{"compound": "(101)-oriented α-cristobalite SiO2 with a single-silanol surface concentration of 4.9 × 10¹⁴ cm⁻²", "system": "C atom (bonded to H and 2 C; one of 4 alike) of intact adsorbed ScCp3, coverage 0.61 × 10¹⁴ cm⁻²", "method": "r2SCAN ΔSCF on r2SCAN+rVV10 geometries", "remark": "not checked against measurements; partly dissociated, with a bond stretched by over 18%", "initial-state part of the C 1s shift (relative to C bonded to H, 2 C and Sc in gaseous ScCp3) [eV]": -0.54}
{"compound": "Si(110):H with a single H on every topmost Si atom", "system": "C atom (in C5H3F6O2; bonded to 2 C and O) of reacted hexafluoroacetylacetone (enol) (turned into C5H3F6O2 (with H from the slab, on Si)), coverage 0.80 × 10¹⁴ cm⁻²", "method": "r2SCAN ΔSCF on r2SCAN+rVV10 geometries", "remark": "not checked against measurements; other products may be lower", "initial-state part of the C 1s shift (relative to C bonded to O and 2 C in gaseous Hhfac, 1.31, 1.36 and 1.52 Å from its heavy neighbours) [eV]": -1.27}